Calculations on a Si atom (in I2Si; bonded to 2 I, and to Ta of the surface) of reacted SiI4 (split into I2Si (on Ta) and 2 × I (on Ta)) on distorted form of the adsorbate-free c-TaN(100) surface (surface coverage 0.65 nm⁻²) with r2SCAN+rVV10 (remark: the thin slab distorts; the surface is metastable, as it has a lower form; other products may be lower) yield a shortest bond length Si-I of 2.79 Å, a longest bond length Si-I of 2.85 Å, a bond length Si-Ta (to the surface) of 2.72 Å and a height above the adsorbate-free surface's top heavy atom of 2.2 Å.